DFT results

1. H_i at the Si3N4/GaN interface for both polarities of GaN, 0.9 Å into the amorphous Si3N4 from interface 2, the N face, (000-1), of GaN against Si3N4, bonded to 1 N at charge +1, bonded to 1 Si at charge -1: HSE (remark: one site in one model) net spin polarization N↑ − N↓ in charge state -1 0.00 Bohr magnetons, shortest bond length of the H atom, to Si, charge state -1 1.478 angstrom, IAO charge of the H atom, charge state -1 -0.17 e
2. H interstitial near the nitrided SiO2/4H-SiC interface on the polar (0001) and (000-1) faces, 4.9 Å into the 4H-SiC from interface 1, the Si face, (0001), of 4H-SiC against nitrided SiO2, bonded to 1 C + 1 Si at charge +1, bonded to 2 Si at charge -1: HSE (remark: one site in one model) net spin polarization N↑ − N↓ in charge state 0 1 Bohr magnetons, IAO charge of the H atom, charge state 0 0.01 e, maximum Hirshfeld spin moment on a single atom (H), charge state 0 0.28 Bohr magnetons